Computed values

We ran r2SCAN on r2SCAN+rVV10 geometries on an m-ZrO$_2$ (111) slab in vacuum (P21/c, 6 cation layers) (bare, doped with 1 Al for Zr and 1 interstitial H per 49 Å² cell, dopants in the second cation layer) (remark: the same calculation in r2SCAN+rVV10 missed its lab check) and found that its segregation energy from the film's middle (negative if favorable) is -0.262 eV per Al.